[r2SCAN+rVV10] a 4-layer stack of GaSe in AbbA BccB CbbC BaaB stacking, sites lettered from the bottom, anions in capitals (remark: not checked against measurements): VBM energy at 0.07 of the way from Γ to K, with the vacuum level above the slab set to zero = -5.517 eV, fraction of the VBM probability density in layer 1 from the bottom = 14 %, fraction of the VBM probability density in layer 2 from the bottom = 35 %, fraction of the VBM probability density in layer 3 from the bottom = 36 %, fraction of the VBM probability density in layer 4 from the bottom = 15 %, Γ-valley conduction band edge Ec relative to the vacuum level on the upper side = -3.797 eV
[rev-vdW-DF2] bilayer of SnSSe (Se-Sn-S from the bottom) on ZrSe2 in AbC AcB stacking, sites labeled bottom to top, uppercase for anions and lowercase for cations, strained to the same lattice parameter (remark: not checked against measurements): E_VBM − E_vac (top side) = -6.006 eV, conduction-band minimum (CBM) measured from the upper-surface vacuum level = -5.661 eV
[r2SCAN+rVV10] a bilayer of SnSSe (S-Sn-Se from the bottom) in AbC AcB stacking, sites lettered from the bottom, anions in capitals (remark: not checked against measurements): vacuum-aligned VBM at Γ (upper-side vacuum) = -6.125 eV, fraction of the VBM probability density in layer 1 from the bottom = 100 %, fraction of the VBM probability density in layer 2 from the bottom = 0.00 %, CBM at M vs. vacuum (top surface) = -5.122 eV, fraction of the CBM state localized on layer 1 from the bottom = 11 %, fraction of the CBM state localized on layer 2 from the bottom = 89 %
[rev-vdW-DF2] bilayer of MoSiGeN4 (N-Si-N-Mo-N-Ge-N from the bottom) on MoSi2N4 in AbBcBbA BaAcAaB stacking, sites labeled bottom to top, uppercase for anions and lowercase for cations, strained to the same lattice parameter (remark: not checked against measurements): E_VBM − E_vac (top side) = -6.017 eV, conduction-band minimum (CBM) measured from the upper-surface vacuum level = -4.514 eV
[HSE06 on r2SCAN+rVV10 geometries] 5-layer stack of InSe in AbbA CaaC AbbA BccB CaaC stacking, stacking order: bottom → top, anions: uppercase (remark: not checked against measurements): VBM energy at 0.07 of the way from Γ to K, with the vacuum level above the slab set to zero = -5.872 eV, fraction of the VBM probability density in layer 1 from the bottom = 10 %, fraction of the VBM probability density in layer 2 from the bottom = 26 %, fraction of the VBM probability density in layer 3 from the bottom = 32 %, fraction of the VBM probability density in layer 4 from the bottom = 24 %, fraction of the VBM probability density in layer 5 from the bottom = 9 %
[HSE06 on r2SCAN+rVV10 geometries] bilayer of GaSe-type Ga2SSe (Se-Ga-Ga-S from the bottom) on GaSe in AbbA BccB stacking, sites labeled bottom to top, uppercase for anions and lowercase for cations, strained to the same lattice parameter (remark: not checked against measurements): VBM energy at 0.17 of the way from Γ to K, with the vacuum level above the slab set to zero = -6.279 eV, fraction of the VBM probability density in layer 1 from the bottom = 48 %, fraction of the VBM probability density in layer 2 from the bottom = 52 %, Γ-valley conduction band edge Ec relative to the vacuum level on the upper side = -3.705 eV, fraction of the CBM state localized on layer 1 from the bottom = 22 %, fraction of the CBM state localized on layer 2 from the bottom = 78 %
[r2SCAN+rVV10] monolayer TaOFCl of NbOI2 type, F-top and Cl-bottom, geometry optimization started from a polar phase (remark: not checked against measurements; it has no polar well): vacuum-aligned VBM at S (upper-side vacuum) = -6.321 eV, conduction band edge at Y with respect to the vacuum level above the slab = -5.466 eV
[rev-vdW-DF2 with spin-orbit coupling] 6-layer MoS2 stacked as AbA BcB CaC AbA BcB AbA (anion sites upper case, cation sites lower case), stacking order: bottom → top, anions: uppercase (remark: not checked against measurements): vacuum-aligned VBM at Γ (upper-side vacuum) = -5.508 eV, fraction of the VBM probability density in layer 1 from the bottom = 0.00 %, fraction of the VBM probability density in layer 2 from the bottom = 2 %, fraction of the VBM probability density in layer 3 from the bottom = 11 %, fraction of the VBM probability density in layer 4 from the bottom = 34 %, fraction of the VBM probability density in layer 5 from the bottom = 42 %